DFT results

| compound | case | method | remark | shortest bond length Si-Si [Å] | longest bond length Si-Si [Å] | bond length Si-Cl [Å] |
|---|---|---|---|---|---|---|
| (2×1)-reconstructed Si(100) surface with each dimer atom capped by one Cl | surface Si atom (bonded to 4 Si and Cl; 2.9 Å below the adsorbate-free surface's top heavy atom) beside intact adsorbed 1,3-dimethylimidazol-2-ylidene, surface concentration Γ = 0.85 nm⁻² | r2SCAN+rVV10 | a bond of the surface opens | 2.35 | 2.50 | 2.45 |